Calculations on LaFeAl4 (space group Pmma) with r2SCAN yield a bulk modulus of 80 GPa.